Simulation summary

[r2SCAN ΔSCF on r2SCAN+rVV10 geometries] bare C54-TiSi2(001), N atom (in C6H18HfN3; bonded to 2 C and Hf) of reacted HfCp(NMe2)3 (split into C6H18HfN3 (on Si and Ti) and C5H5 (on Ti)), coverage 0.64 per nm² (remark: not checked against measurements; the thin slab distorts; the surface is metastable, as it has a lower form; other products may be lower): initial-state part of the N 1s shift (relative to N bonded to 2 C and Hf in gaseous HfCp(NMe2)3, a mean over 3 such atoms, after adding the adsorbate-free surface's work function) = 0.74 eV
[r2SCAN ΔSCF on r2SCAN+rVV10 geometries] hydroxylated α-Al2O3(0001) termination with 15.3 μ-OH/nm², N atom (in C9H24HfN3; bonded to 2 C and Hf; one of 3 alike) of the adsorbed product of the step O-H* + Hf(NEtMe)4 → O-Hf(NEtMe)3* + HNEtMe, coverage 0.73 per nm² (remark: not checked against measurements; the product may have lower forms): initial-state part of the N 1s shift (relative to N bonded to 2 C and Hf in gaseous Hf(NEtMe)4) = -0.72 eV
[r2SCAN ΔSCF on r2SCAN+rVV10 geometries] adsorbate-free Cu (111) facet, N atom (bonded to 2 C and Ge; N-C 1.44 to 1.45 Å, N-Ge 1.82 Å; one of 2 alike) of intact adsorbed Ge(NMe2)4, coverage 1.14 per nm² (remark: not checked against measurements): initial-state part of the N 1s shift (relative to N bonded to 2 C and Ge in gaseous Ge(NMe2)4, after adding the adsorbate-free surface's work function) = 2.05 eV